* NaICl2 (space group R-3m), Te substituting for I, 1 in 7: GGA-PBEsol net spin moment of the cell 1 μB, largest spin moment on one atom 0.343 μB
* Ti3GeN (space group Cmcm), neutral C interstitial defect (C(i)), 30-atom supercell: GGA-PBEsol density of states within about 0.4 eV of the Fermi level 0.534 states/eV per atom
* CaMnC2O6 (space group R-3), Ca-site La (La(Ca)), 1 in every 4 substituted: r²SCAN lattice constant a 4.916 Å, lattice constant c 16.40 Å, mean distance from the doped site to its 6 nearest neighbours 2.465 Å, change in volume per atom 1.900 %
* GaAl3As2P2 (space group Pm): GGA-PBEsol formation energy -0.46 eV per atom
* Sr3Ti2RuO9 (space group Cmmm), Ti-site Nb (Nb(Ti)), 1 in every 4 substituted: DFT-LDA (remark: doubtful: it includes the strain energy of another functional's geometry) substitution energy 0.77 eV
* high-pressure clinoenstatite (magnesium metasilicate), Si-site Sb (Sb(Si)), 25% Sb-doped: r²SCAN net spin moment of the cell 1 μB, largest spin moment on one atom 0.198 μB
* Rb2ZnAsH (space group P2_1/m), (100)-oriented surface, 13.4 Å thin film: HSE12s (remark: doubtful: it includes the strain energy of another functional's geometry) surface energy 0.12 J/m²
* CsKCd2P2 (space group P-3m1): PET-MAD-S 1.6 (machine-learned potential) volume 30.2 Å³ per atom
* MgCd3HgSeTe4 (space group Cm): DFT-LDA (remark: doubtful: it includes the strain energy of another functional's geometry) energy of mixing from Cd4HgSeTe4 and Mg4HgSeTe4 in the Imm2 structure 6.352 meV/atom
* BiAs3Se3O4 (space group Amm2): r²SCAN volume 17.3 Å³ per atom
* KRbCoF6 (space group F-43m): WC (remark: doubtful: the run may have ended in a false, metastable or unconverged electronic or spin state) density of states within about 0.4 eV of the Fermi level 0.725 states/eV per atom, spin polarisation near the Fermi level -22.76 %, largest spin moment on one atom 2.906 μB
* spinel zinc gallate, Zn-site Rh (Rh(Zn)), 25% Rh-doped: GGA-PBEsol theoretical gap between filled and empty levels 0.533 eV
* hexagonal YGaO3 (space group P6_3cm), Ga-site Rh (Rh(Ga)), 1 in every 6 substituted: GGA-PBEsol net spin moment of the cell 2 μB, largest spin moment on one atom 1.145 μB
* ThSi2 (space group P6/mmm): r2SCAN+SOC density of states within about 0.4 eV of the Fermi level 0.534 states/eV per atom
* NbCrTe5 (space group P21/m), (010) surface, 7.6 Å film: GGA-PBEsol work function 4.93 eV
* Li2PdTeO6 (space group R3), neutral antisite Te on the Pd sublattice (Te(Pd)), 40-atom supercell: HSE theoretical widest gap near the Fermi level 2.292 eV, theoretical gap between filled and empty levels 2.292 eV